Compound	Case	Method	Remark	¹⁷O C_Q [MHz]
InGaZnO<sub>4</sub> in the amorphous state	O atom (bonded to 1 Ga and 2 Zn; to 2 Ga and 2 Zn without the defect; 1.68 Å from the defect) at interstitial H (charge -1; as a hydroxyl; nearest metals Ga at 2.2 Å, Zn at 2.3 Å, Ga at 2.7 Å, Ga at 2.7 Å and In at 3.0 Å)	LAK on r2SCAN geometries	such values missed their lab check; a learned potential made the glass; metals trap two of the electrons, and in HSE06 such forms are almost never as stable as charge +1	4.03